Computed values

fluorinated monoclinic HfO2(001), with 7.6 bridging F per nm², surface Hf atom (bonded to 5 O and 2 F, and to N of the adsorbate; 1.3 Å below the adsorbate-free surface's top heavy atom) beside intact adsorbed N2H4, coverage 0.95 per nm² by r2SCAN+rVV10 (remark: one of several forms of this termination; the surface is metastable, as it has a lower form) → smallest bonded Hf–O distance 1.99 Å, maximum bond distance r_max(Hf–O) 2.37 Å, Hf–F bond length 2.16 Å, Hf–N(ads) bond length 2.46 Å